First-principles data

Task: estimate the PET-OMat-S (machine-learned potential) result for MgMo4Al (space group C2/m, #12) (+2.4% equibiaxial strain in (001)).
Answer: V/N 16.7 Å³ per atom

Q: What does PET-MAD-S 1.6+D3(BJ) (machine-learned potential) give for Mg2GeSiN4 (space group Pc, #7) (-1.6% [100] uniaxial strain)?
A: The V/N is 11.0 Å³ per atom.